First-principles data

Q: What does B3LYP-D4/C-PCM give for the first transition state in the aqueous cleavage of the Y-O bond of Y(OH)2(H2O)-OSi(OH)3 (a cluster model of a silicate of Y) by HCl (3 further explicit waters, etchant at 1 mol/L, its parts already together, a path on which the metal first binds the new group; at this point: Y-Cl forms)?
A: The Y(central)–O(leaving) bond length is 2.172 Å, the imaginary frequency magnitude is 49 cm⁻¹, the forming Y–Cl bond distance is 3.286 Å and the bond angle between the attacking and departing groups is 81 degrees.